Computed values

Compound & Space group & Method & Formation enthalpy [eV/atom] \\
\hline
tetragonal CuRhHf$_{2}$ & P4/mmm & r²SCAN & -0.5 \\
CaNbSbO6 & P-31c & r²SCAN & -2.5 \\
tetragonal Cr$_{8}$Ga$_{3}$CuSe$_{16}$ & P-4m2 & r²SCAN & -0.8 \\
orthorhombic BiRhY & Pnma & r²SCAN & -0.8 \\